First-principles data

the gas-phase dissociation IrMeF3 → IrF3 + CH3 was studied in r2SCAN-D4//ωB97X-D3(BJ) (remark: not checked against measurements; a ground state's spin is unsure), where its bond dissociation energy at 0 K equals 2.31 eV.
the gas-phase dissociation InCl(NEt2) → In(NEt2) + Cl was studied in PBE0-D3(BJ)//ωB97X-D3(BJ) (remark: not checked against measurements), where its bond dissociation energy at 0 K equals 2.53 eV.
the gas-phase dissociation Sb(NMe2) → Sb + NMe2 was studied in ωB97M-V//ωB97X-D3(BJ) (remark: not checked against measurements; a ground state's spin is unsure), where its bond dissociation energy at 0 K equals 1.88 eV.
the gas-phase dissociation GeMe2(OH)2 → GeMe(OH)2 + CH3 was studied in PBE0-D3(BJ)//ωB97X-D3(BJ) (remark: not checked against measurements), where its bond dissociation energy at 0 K equals 3.32 eV.
Within ωB97M-V//ωB97X-D3(BJ), the gas-phase dissociation BEtCl2 → BEtCl + Cl (remark: not checked against measurements) is found to have a bond dissociation energy at 0 K of 5.31 eV.
Within B2GP-PLYP-D3(BJ)//ωB97X-D3(BJ), the gas-phase dissociation WO2(OMe)2 → WO(OMe)2 + O (remark: not checked against measurements) is found to have a bond dissociation energy at 0 K of 7.07 eV.
Within PBE0-D3(BJ)//ωB97X-D3(BJ), the gas-phase dissociation ZnMe2(NH3) → ZnMe(NH3) + CH3 (remark: not checked against measurements) is found to have a bond dissociation energy at 0 K of 3.06 eV.
Within ωB97M-V//ωB97X-D3(BJ), gas-phase RuF2Cl fragmenting into RuFCl and atomic fluorine (remark: not checked against measurements) is found to have a bond dissociation energy at 0 K of 3.36 eV.
Within B2GP-PLYP-D3(BJ)//ωB97X-D3(BJ), the gas-phase dissociation InMeCl2 → InMeCl + Cl (remark: not checked against measurements) is found to have a bond dissociation energy at 0 K of 3.88 eV.
Within CCSD(T)//ωB97X-D3(BJ), the gas-phase dissociation AlCpCl → AlCl + Cp (remark: not checked against measurements) is found to have a bond dissociation energy at 0 K of 1.54 eV.
Within PBE0-D3(BJ)//ωB97X-D3(BJ), gas-phase RhBr4 fragmenting into RhBr3 and atomic bromine (remark: not checked against measurements; a ground state's spin is unsure) is found to have a bond dissociation energy at 0 K of 1.79 eV.
Within r2SCAN-D4//ωB97X-D3(BJ), the gas-phase dissociation ZrCl(NMe2)2 → Zr(NMe2)2 + Cl (remark: not checked against measurements; a ground state's spin is unsure) is found to have a bond dissociation energy at 0 K of 5.49 eV.
Within B2GP-PLYP-D3(BJ)//ωB97X-D3(BJ), the gas-phase dissociation SiClBrI → SiClBr + I (remark: not checked against measurements) is found to have a bond dissociation energy at 0 K of 1.48 eV.
the gas-phase dissociation BCl2(OMe) → BCl(OMe) + Cl was studied in B2GP-PLYP-D3(BJ)//ωB97X-D3(BJ) (remark: not checked against measurements), where its bond dissociation energy at 0 K equals 5.07 eV.
Within PBE0-D3(BJ)//ωB97X-D3(BJ), the gas-phase dissociation dmae → CH2NMe2 + HCHO (parent molecule: 2-dimethylaminoethoxyl radical) (remark: not checked against measurements) is found to have a bond dissociation energy at 0 K of 0.39 eV.
the gas-phase dissociation NiCp(OH) → Ni(OH) + Cp was studied in ωB97M-V//ωB97X-D3(BJ) (remark: not checked against measurements), where its bond dissociation energy at 0 K equals 3.43 eV.
Within PBE0-D3(BJ)//ωB97X-D3(BJ), the reaction TaF4(OH)(g) → TaF4(g) + OH(g) (remark: not checked against measurements) is found to have a bond dissociation energy at 0 K of 4.89 eV.
Within B2GP-PLYP-D3(BJ)//ωB97X-D3(BJ), the gas-phase dissociation TeMe(vinyl) → Te(vinyl) + CH3 (remark: not checked against measurements) is found to have a bond dissociation energy at 0 K of 2.18 eV.
Within ωB97M-V//ωB97X-D3(BJ), the gas-phase dissociation GaMe(NiPr2) → GaMe + NiPr2 (remark: not checked against measurements) is found to have a bond dissociation energy at 0 K of 1.41 eV.
Within ωB97M-V//ωB97X-D3(BJ), the gas-phase dissociation ZrH(NHMe)3 → Zr(NHMe)3 + H (remark: not checked against measurements) is found to have a bond dissociation energy at 0 K of 3.23 eV.
the reaction SiCl2(OH)2(g) → SiCl2(OH)(g) + OH(g) was studied in B2GP-PLYP-D3(BJ)//ωB97X-D3(BJ) (remark: not checked against measurements), where its bond dissociation energy at 0 K equals 5.60 eV.
the gas-phase diatomic MnO dissociating to Mn + O was studied in B2GP-PLYP-D3(BJ)//ωB97X-D3(BJ) (remark: not checked against measurements), where its bond dissociation energy at 0 K equals 3.22 eV.
Within CCSD(T)//ωB97X-D3(BJ), gas-phase SiOF(OH) fragmenting into SiO(OH) and atomic fluorine (remark: not checked against measurements) is found to have a bond dissociation energy at 0 K of 6.36 eV.
the gas-phase dissociation PMe2(SMe) → PMe(SMe) + CH3 was studied in CCSD(T)//ωB97X-D3(BJ) (remark: not checked against measurements), where its bond dissociation energy at 0 K equals 2.88 eV.
the gas-phase dissociation SiMe3(dmae) → SiMe2(dmae) + CH3 (dmae: 2-dimethylaminoethoxo) was studied in PBE0-D3(BJ)//ωB97X-D3(BJ) (remark: not checked against measurements), where its bond dissociation energy at 0 K equals 3.77 eV.
Within B2GP-PLYP-D3(BJ)//ωB97X-D3(BJ), gas-phase SnHBr2 fragmenting into SnHBr and atomic bromine (remark: not checked against measurements) is found to have a bond dissociation energy at 0 K of 1.90 eV.
gas-phase SnF(NH2)3 fragmenting into Sn(NH2)3 and atomic fluorine was studied in r2SCAN-D4//ωB97X-D3(BJ) (remark: not checked against measurements), where its bond dissociation energy at 0 K equals 4.86 eV.
gas-phase LaHCl2 fragmenting into LaCl2 and atomic hydrogen was studied in PBE0-D3(BJ)//ωB97X-D3(BJ) (remark: not checked against measurements), where its bond dissociation energy at 0 K equals 2.77 eV.
Within CCSD(T)//ωB97X-D3(BJ), gas-phase HfCl2 fragmenting into HfCl and atomic chlorine (remark: not checked against measurements; spin-contaminated) is found to have a bond dissociation energy at 0 K of 5.16 eV.
the gas-phase dissociation (CH2SiH3)2 → CH2SiH3 + CH2SiH3 (parent molecule: 1,4-disilabutane) was studied in CCSD(T)//ωB97X-D3(BJ) (remark: not checked against measurements), where its bond dissociation energy at 0 K equals 3.52 eV.
the reaction Co(PF3)2(g) → Co(PF3)(g) + PF3(g) was studied in PBE0-D3(BJ)//ωB97X-D3(BJ) (remark: not checked against measurements; the double hybrid and the other functionals disagree), where its bond dissociation energy at 0 K equals 1.50 eV.
Within r2SCAN-D4//ωB97X-D3(BJ), the reaction SnF3(NH2)(g) → SnF3(g) + NH2(g) (remark: not checked against measurements) is found to have a bond dissociation energy at 0 K of 2.86 eV.